DFT results

[optB88-vdW//rev-vdW-DF2] the reaction Ru(cymene)(chd)* → Ru(cyclo[C(CH(CH3)2)CHCHC(CH2)CHCH])(chd)* + H* on Ru(0001) precovered with 3.8 NH per nm², 1.59 nm² cell, chd: 1,3-cyclohexadiene, cymene: p-cymene (remark: the same calculation in rev-vdW-DF2 missed its lab check on clean surfaces' barriers; it binds differently on the clean surface): ΔEa,app (covered − clean), with gas-phase reference states = 0.73 eV
[r²SCAN+rVV10//rev-vdW-DF2] reaction of adsorbed NH3 with adsorbed Cl to give adsorbed NH2 and adsorbed HCl on Mo(110) pre-covered with 8.9 Cl atoms per nm², surface cell area 1.12 nm² (remark: the same calculation in rev-vdW-DF2 missed its lab check on clean surfaces' barriers; the barrier may be too high, as the path starts above the reactants' lowest state; the layer rearranges into a higher form than its reference, and a lower one may exist; it binds differently on the clean surface; the clean surface's value is doubtful): ΔEa,app (covered − clean), with gas-phase reference states = 1.61 eV
[RPBE//rev-vdW-DF2] the reaction NH3* → NH2* + H* on Rh(111) precovered with 1.9 acac per nm², 1.57 nm² cell, acac: acetylacetonate (remark: the clean surface's cell may differ in width): ΔEa,app (covered − clean), with gas-phase reference states = 0.09 eV